crystal & symmetry & theory & result \\
\hline
BaPd & No. 62 & r²SCAN & Pd NQCC (absolute value) 115 MHz; highest Pd NQR frequency 33.1 MHz \\
NbCoB & No. 189 & r²SCAN & Co NQCC (absolute value) 20.1 MHz; highest Co NQR frequency 4.30 MHz \\
HfTiCu & P4/mmm & r²SCAN & Ti NQCC (absolute value) 0.698 MHz; highest Ti NQR frequency 0.150 MHz \\
Rb$_{3}$K$_{3}$MgCl$_{8}$ & No. 166 & r2SCAN+rVV10 & K NQCC (absolute value) 2.42 MHz; highest K NQR frequency 1.26 MHz; EFG V$_{zz}$ (Mg) 0.056 ×10²¹ V/m²; (V$_{xx}$ − V$_{yy}$)/V$_{zz}$ at the Mg site 0.00; Mg NQCC (absolute value) 0.268 MHz; highest Mg NQR frequency 0.080 MHz \\
LaZn$_{2}$InAl & No. 119 & r²SCAN & Zn NQCC (absolute value) 3.15 MHz; highest Zn NQR frequency 0.905 MHz; EFG V$_{zz}$ (In) -9.86 ×10²¹ V/m²; (V$_{xx}$ − V$_{yy}$)/V$_{zz}$ at the In site 0.00; In NQCC (absolute value) 184 MHz; highest In NQR frequency 30.7 MHz \\
La2PdZn4Al3 & P-4m2 & r²SCAN & Pd NQCC (absolute value) 156 MHz; highest Pd NQR frequency 46.7 MHz \\
MgAu2Al & P63/mmc & r²SCAN & Al NQCC (absolute value) 16.2 MHz; highest Al NQR frequency 4.86 MHz \\
Cs$_{3}$Sr$_{2}$CaF$_{9}$ & No. 164 & r²SCAN & Ca NQCC (absolute value) 0.192 MHz; highest Ca NQR frequency 0.041 MHz \\
MgTiIn$_{2}$ & No. 123 & r²SCAN & Ti NQCC (absolute value) 15.2 MHz; highest Ti NQR frequency 3.20 MHz; EFG V$_{zz}$ (In) -8.86 ×10²¹ V/m²; (V$_{xx}$ − V$_{yy}$)/V$_{zz}$ at the In site 0.12; In NQCC (absolute value) 165 MHz; highest In NQR frequency 27.5 MHz \\
CaCuAl$_{2}$ & No. 63 & r²SCAN & Cu NQCC (absolute value) 7.69 MHz; highest Cu NQR frequency 4.02 MHz; EFG V$_{zz}$ (Al) 2.04 ×10²¹ V/m²; (V$_{xx}$ − V$_{yy}$)/V$_{zz}$ at the Al site 0.37; Al NQCC (absolute value) 7.24 MHz; highest Al NQR frequency 2.12 MHz \\
HfZn$_{2}$In & No. 123 & r²SCAN & Zn NQCC (absolute value) 15.5 MHz; highest Zn NQR frequency 4.63 MHz; EFG V$_{zz}$ (In) 15.3 ×10²¹ V/m²; (V$_{xx}$ − V$_{yy}$)/V$_{zz}$ at the In site 0.00; In NQCC (absolute value) 285 MHz; highest In NQR frequency 47.5 MHz \\
Mg$_{2}$Ni(SeO$_{3}$)$_{2}$Cl$_{2}$ & No. 12 & r2SCAN+U & Ni NQCC (absolute value) 48.3 MHz; highest Ni NQR frequency 24.4 MHz; EFG V$_{zz}$ (Se) -35.7 ×10²¹ V/m²; (V$_{xx}$ − V$_{yy}$)/V$_{zz}$ at the Se site 0.11; EFG V$_{zz}$ (Cl) 5.51 ×10²¹ V/m²; (V$_{xx}$ − V$_{yy}$)/V$_{zz}$ at the Cl site 0.89 \\